Computed values

formula & space group & theory & reflectance at a wavelength of 450 nm [%] & reflectance at a wavelength of 550 nm [%] & reflectance at a wavelength of 633 nm [%] & reflectance at a wavelength of 650 nm [%] \\
\hline
PdSnAs$_2$ & C2/m & r²SCAN & 58 & 56 & 57 & 58 \\
Y$_4$BSeS$_2$ & I$\bar{4}$m2 & r²SCAN & 27 & 30 & 31 & 32 \\
CeScSi-type GdTiGe & - & r²SCAN & 40 & 48 & 48 & 49 \\
Y$_2$Cu$_4$GaSi$_3$ & P$\bar{4}$m2 & r²SCAN & 51 & 50 & 47 & 47 \\